Ta in Im-3m, under a constant hydrostatic pressure of 4 GPa, in tension along [100], other stresses relaxed, stress and strain counted from the hydrostatic state by DFT-r2SCAN => spacing of the Ta-Ta neighbours stretched most by the load at 20% strain in tension 3.938 angstrom